Computed values

Ce₃Ag₄Sn₄ in Immm, No. 71 was studied in r²SCAN, where its formation energy per atom equals -0.57 eV per atom.
Within r²SCAN, NiCu₅Zn₄ in P4/mmm, No. 123 is found to have a reflectivity at 450 nm of 51 %, a reflectivity at 550 nm of 81 %, a reflectivity at 633 nm of 83 % and a reflectivity at 650 nm of 83 %.
Within r²SCAN, ThMn₄Al₈ in I4/mmm, No. 139 is found to have an EFG tensor eigenvalue Vzz for Th of 10.8 ×10²¹ V/m², an asymmetry parameter of the electric field gradient at Th of 0.00, a magnitude of e²qQ/h at the Th site of 815 MHz, a Th NQR frequency ν_NQR (highest line) of 245 MHz, an EFG tensor eigenvalue Vzz for Mn of -2.87 ×10²¹ V/m² and an asymmetry parameter of the electric field gradient at Mn of 0.62.
Within r²SCAN, NbFe₄Pd in F4̄3m, No. 216 is found to have a magnetization of 1.33 T and a spin polarization at EF of -13 %.
Tl2Se2O5 in P1 was studied in r²SCAN, where its energy above the convex hull equals 0.0 meV atom⁻¹, its cohesive energy (E_coh) equals 3.47 eV per atom, its density ρ equals 5.85 g/cc and its formation energy per atom including spin-orbit coupling equals -0.825 eV per atom.
Ta₂Co₂Pd in P4/mbm, No. 127 was studied in r²SCAN, where its d ln M/d ln V equals 6.68 and its bulk modulus under hydrostatic loading equals 221 GPa.
Y₂InSi in P2₁/m, No. 11 was studied in r²SCAN, where its formation energy per atom equals -0.73 eV per atom.
BaNiPu₂N₄ in Cmcm, No. 63 was studied in r²SCAN, where its distance between the nearest nickel and nitrogen atoms equals 1.93 angstrom, its distance between the nearest plutonium and nitrogen atoms equals 2.27 angstrom and its distance between the nearest barium and nitrogen atoms equals 2.84 angstrom.